[PET-MAD-S 1.6 (machine-learned potential)] Sc2Te (C2/m, monoclinic), (100) surface, 22.5 Å film: surface energy σ = 0.59 J/m2
[HSE06 hybrid DFT] RbAgZnS2 (Cmme): formation enthalpy = -0.84 eV atom⁻¹
[N12-SX] NaBaAgSnSe4 (I-4): calculated VBM–CBM gap = 1.68 eV
[PBEsol+D3(BJ)] InAlBAs3 (Pm, monoclinic): density of states within about 0.4 eV of the Fermi energy = 0.056 states/eV per atom
[r2SCAN meta-GGA] Co3B2O6 (Pnnm, orthorhombic), gallium-for-cobalt substitution (site 2 of 2), 1 in 12 (remark: not the ground state): length of lattice vector a = 4.511 angstrom, b = 5.455 angstrom, c = 8.376 angstrom, average bond length at the dopant site (6 nearest neighbors) = 2.013 angstrom, volume change per atom = -0.397 %
[r²SCAN+rVV10] PtSe2 (R-3m, rhombohedral), 2D slab, 1 layer: cleavage energy E_cl = 0.34 J/m2
[r²SCAN+rVV10] AgPd11Cu4B2 (Pm, monoclinic), close pair (remark: doubtful: the cells may differ in a second way, such as a distortion that only some of them made, so their differences needn't come from the stated change): density of states within about 0.4 eV of the Fermi energy = 0.422 states/eV per atom, pair interaction energy (negative = attractive) = -0.296 eV
[HSE06 hybrid DFT] ordered Zr2Ge0.5Si0.5 (P4/mcc, tetragonal), (101) surface, 6.2 Å film: calculated VBM–CBM gap = 0.00 eV
[DFT-LDA] ordered In0.6Al0.4P0.2Sb0.8 (Cm, monoclinic), (010) surface, 8.8 Å film: calculated VBM–CBM gap = 0.91 eV
[DFT (PBEsol)] Sc3SbSe2 (C2/c, monoclinic), sulfur-for-selenium substitution (site 1 of 2), 1 in 12: substitution energy = -0.59 eV
[DFT (PBEsol)] Sr2MnO3F (P4/nmm, tetragonal), (100) surface, 9.5 Å film (remark: not the ground state): density of states within about 0.2 eV of the Fermi energy = 0.088 states/eV per atom, spin polarisation near the Fermi level = 99.99 %, maximum local spin moment = 3.269 Bohr magnetons
[HSE06 hybrid DFT] Li2SnS2Se (Cmc2_1, orthorhombic): calculated VBM–CBM gap = 3.21 eV
[DFT (PBEsol)] FeV2O4 (Fd-3m, cubic): density of states within about 0.4 eV of the Fermi energy = 0.795 states/eV per atom, maximum local spin moment = 3.125 Bohr magnetons
[optPBE-vdW] Sc3RuCoAl3Ga (P-6, hexagonal): density of states within about 0.4 eV of the Fermi energy = 0.593 states/eV per atom, enthalpy of mixing ΔH_mix from the P-6 end members Sc3RuCoGa4 and Sc3RuCoAl4 = -35.14 meV per atom
[HSE06 hybrid DFT] Nb2Mo2O9N (Imma, orthorhombic), far pair (remark: doubtful: it includes the strain energy of another functional's geometry): pair interaction energy (negative = attractive) = -0.054 eV
[DFT (PBEsol)] TiBiSe2 (P-6m2, hexagonal), neutral bismuth vacancy, 36-atom cell (remark: doubtful): net spin magnetization integrated over the cell = 3.275 Bohr magnetons
[vdW-DF2] TiRhPtZn (I-4m2, tetragonal), (100) surface, 4.0 Å film: calculated VBM–CBM gap = 0.00 eV
[PET-OMAD-S (machine-learned potential)] BaRh3Ge2 (P6/mmm), Sr substituting for Ba, 1 in 6: substitution energy = -0.37 eV
[optB88-vdW] Y3RhIn2Al3 (P-62m, hexagonal), (10-10) surface, 18.5 Å film (remark: doubtful: it includes the strain energy of another functional's geometry): surface energy σ = 1.25 J/m2
[r²SCAN+rVV10] Co2Cu5 (Immm, orthorhombic), (100) surface, 3.7 Å film (remark: doubtful: it includes the strain energy of another functional's geometry): surface energy σ = 2.28 J/m2
[r²SCAN+SOC] Heusler NbRu2Al, cadmium-for-aluminum substitution, 1 in 8: density of states within about 0.4 eV of the Fermi energy = 0.241 states/eV per atom
[GAM] ordered ZrNbTa2Si1.5Ge0.5 (I4mm, tetragonal): calculated VBM–CBM gap = 0.00 eV
[DFT (PBEsol)] Zr4GaSnC2 (P-6m2, hexagonal), neutral antisite zirconium on the gallium sublattice, 32-atom cell: density of states within about 0.4 eV of the Fermi energy = 0.419 states/eV per atom
[BEEF-vdW] CaZnAl, slab cut parallel to the (100) plane, about 9 Å thick (on the ordered crystal's own axes): work function = 3.85 eV